compound & case & theory & remark & result \\
\hline
bare (100) face of TiC & reaction Hf(NMe2)4 → Hf(NMe2)3* + NMe2* (Hf(NMe2)4 = tetrakis(dimethylamido)hafnium), supercell area of 1.21 nm² & RPBE//r2SCAN+rVV10 & r2SCAN+rVV10 missed its lab check on barriers; crowded by its periodic images & barrier height measured from the adsorbed state 0.98 eV; ETS relative to the separated reactants 1.74 eV \\
pristine W(110) & reaction [C6H6N]* + WF6 → F* + [C6H6N]WF5* at a full inhibitor layer of aniline (bound by aniline → C6H6N* + ½ H2; 2.7 per nm²), supercell area of 1.48 nm² & optB88-vdW//r2SCAN+rVV10 & not checked against measurements; from a constrained structure, not a true saddle; the adsorbed precursor is ionized, so this holds only at about one per cell & barrier height measured from the adsorbed state 1.22 eV \\
amorphous HfO2 with 6.7 OH per nm², carrying the product of Ru(dmbd)(CO)3 → Ru(dmbd)(CO)2* + CO & reaction Ru(dmbd)(CO)2* + H2 → Ru(dmbd)(CO)(H2)* + CO, 1.19 nm² cell & rev-vdW-DF2//r2SCAN+rVV10 & not checked against measurements; one patch of a glass that a learned potential made; the ligand could probably leave far faster unaided; the precursor's own reaction is doubtful & barrier height measured from the adsorbed state 1.83 eV; ETS relative to the separated reactants 1.73 eV \\
distorted cubic TaN(100), bare & reaction EtOH → OEt* + H* (by O-H scission, with the H going to the surface's N; EtOH = ethanol), supercell area of 1.54 nm² & r2SCAN+rVV10 & this method missed its lab check on barriers; a structure isn't fully relaxed; the ideal slab's distortion is peculiar to this cell & barrier height measured from the adsorbed state 0.26 eV; ETS relative to the separated reactants -1.03 eV \\
pristine Ru(0001) & reaction HfCp(NMe2)3 → C11H22HfN3* + H* (by C-H scission; HfCp(NMe2)3 = (cyclopentadienyl)tris(dimethylamido)hafnium) at a full inhibitor layer of (dimethylamino)trimethylsilane (bound by SiMe3(NMe2) → SiC5H14N* + ½ H2; 1.9 per nm²), supercell area of 1.57 nm² & rev-vdW-DF2//r2SCAN+rVV10 & not checked against measurements; an unconfirmed saddle; the inhibitors move aside, over an unknown barrier & barrier height measured from the adsorbed state 1.30 eV \\
methylated a-SiO2 (SiOCH model) with 2.8 Si-CH3 and 1.4 OH per nm² & reaction O-[C3H9Si]* + Cu(hfac)2 → O-Cu(hfac)* + [C3H9Si]hfac (Cu(hfac)2 = bis(hexafluoroacetylacetonato)copper) at a full inhibitor layer of (dimethylamino)trimethylsilane (bound by SiMe3(NMe2) + H* → SiC3H9* + C2H7N; 0.7 per nm²), supercell area of 1.45 nm² & HSE06-D3(BJ)//r2SCAN+rVV10 & not checked against measurements; an unconfirmed saddle; crowded by its periodic images; one patch of a glass that a learned potential made; the slab may have a lower form & barrier height measured from the adsorbed state 2.11 eV \\
β-Si3N4(0001) with mixed OH/NH termination (6.0 and 6.0 groups per nm², respectively) & reaction O-H* + Mo(PhEt)2 → O-Mo(PhEt)(PhEt·H)* (Mo(PhEt)2 = bis(ethylbenzene)molybdenum), supercell area of 1.50 nm² & r2SCAN+rVV10 & this method missed its lab check on barriers; a lower path may exist; the slab has a lower form & barrier height measured from the adsorbed state 1.54 eV; ETS relative to the separated reactants 0.61 eV \\
bare TiN(100) & reaction C2H5S* → C2H4 + S* + H* at a full inhibitor layer of ethanethiol (bound by EtSH → C2H5S* + ½ H2; 5.0 per nm²), 1.78 nm² cell & RPBE//r2SCAN+rVV10 & r2SCAN+rVV10 missed its lab check on layers' densities and losses & ΔE‡ 2.77 eV; ΔE_rxn to the adsorbed products 2.44 eV; reaction energy ΔE, products fully separated 1.32 eV; energy of desorption of the volatile product -1.12 eV \\
disordered RuO2 layer on Ru(0001), with 3.8 OH per nm² (a model of ruthenium's native oxide) & reaction HfCp(OMe)3 → Hf(OMe)3* + C5H5* (HfCp(OMe)3 = (cyclopentadienyl)trimethoxohafnium), supercell area of 1.57 nm² & optB88-vdW//r2SCAN+rVV10 & r2SCAN+rVV10 missed its lab check on barriers; a lower path may exist; includes a change of the surface's moments; includes a rearrangement of the surface; its electronic state is in doubt; one patch of a glass that a learned potential made & barrier height measured from the adsorbed state 1.59 eV \\
pristine Cu(111) & reaction Hf(MeCp)2Me2 → C14H19Hf* + H* (by C-H scission; Hf(MeCp)2Me2 = dimethylbis(methylcyclopentadienyl)hafnium), supercell area of 1.48 nm² & r2SCAN+rVV10 & this method missed its lab check on barriers & barrier height measured from the adsorbed state 1.26 eV; ETS relative to the separated reactants 0.11 eV \\
H-passivated Si(100)-2×1 with each dimer atom bonded to one H & reaction Ru(acac)2(CO)2 → Ru(acac)(CO)2* + acac* (opening one of the surface's Si-Si bonds; Ru(acac)2(CO)2 = bis(acetylacetonato)dicarbonylruthenium), supercell area of 2.36 nm² & rev-vdW-DF2//r2SCAN+rVV10 & r2SCAN+rVV10 missed its lab check on barriers; a higher saddle may lie on the way; a lower path may exist; the saddle may be that of another motion & barrier height measured from the adsorbed state 1.60 eV; ETS relative to the separated reactants 1.06 eV; largest local barrier along the path, from an on-path minimum 1.55 eV \\
amorphous WO3 with 4.1 OH per nm² (a model of tungsten's native oxide), carrying the product of O-H* + Ru(dmbd)(CO)3 → O-Ru(CO)3(dmbd·H)* & reaction Ru(CO)3(dmbd·H)* + H2 → Ru(CO)2(dmbd·H)(H2)* + CO, supercell area of 1.46 nm² & optB88-vdW//r2SCAN+rVV10 & not checked against measurements; one patch of a glass that a learned potential made; the ligand could probably leave far faster unaided; the saddle may be that of another motion & barrier height measured from the adsorbed state 1.34 eV; ETS relative to the separated reactants 1.18 eV \\
a-Al2O3 (7.2 OH/nm²) & reaction Ru(acac)3 → Ru(acac)2* + acac* (Ru(acac)3 = tris(acetylacetonato)ruthenium), supercell area of 2.22 nm² & rev-vdW-DF2//r2SCAN+rVV10 & r2SCAN+rVV10 missed its lab check on barriers; a lower, reacted state exists; one patch of a glass that a learned potential made; the slab has a lower form & barrier height measured from the adsorbed state 2.10 eV \\
Si0.5Ge0.5(100)-(2×1):H (1 H per dimer atom) & reaction Ge-H* + SiCl4 → Ge-Cl* + SiHCl3, supercell area of 1.22 nm² & ωB97M-V//r2SCAN+rVV10 & r2SCAN+rVV10 missed its lab check on barriers; one random arrangement of the alloy & barrier height measured from the adsorbed state 1.72 eV; ETS relative to the separated reactants 1.29 eV \\
amorphous Ta2O5 with adsorbed O-MoO2(acac)* (OH density 4.7 per nm²) from the reaction of MoO2(acac)2 with O-H* that releases acetylacetone & reaction MoO2(acac)* + H2 → MoHO(OH)(acac)*, supercell area of 1.27 nm² & rev-vdW-DF2//r2SCAN+rVV10 & not checked against measurements; one patch of a glass that a learned potential made; the precursor's own reaction is doubtful; the reference surface relaxed to a lower form; the slab has a lower form & barrier height measured from the adsorbed state 1.60 eV; ETS relative to the separated reactants 1.49 eV; reaction energy from the separated reactants to the adsorbed products 0.77 eV \\
model native oxide of Mo: a-MoO3, 4.1 OH nm⁻² & reaction Mo(PhEt)2 → C16H19Mo* + H* (by C-H scission; Mo(PhEt)2 = bis(ethylbenzene)molybdenum), supercell area of 1.46 nm² & rev-vdW-DF2//r2SCAN+rVV10 & r2SCAN+rVV10 missed its lab check on barriers; a higher saddle may lie on the way; a lower path may exist; one patch of a glass that a learned potential made & barrier height measured from the adsorbed state 2.44 eV; ETS relative to the separated reactants 0.17 eV \\
cobalt (0001) with 100% of its fcc hollows filled by adsorbed H & reaction Ru(tmm)(CO)3 → C7H5O3Ru* + H* (by C-H scission; Ru(tmm)(CO)3 = tricarbonyl(trimethylenemethane)ruthenium), supercell area of 0.84 nm² & optB88-vdW//r2SCAN+rVV10 & r2SCAN+rVV10 missed its lab check on barriers & barrier height measured from the adsorbed state 2.36 eV; ETS relative to the separated reactants 1.78 eV \\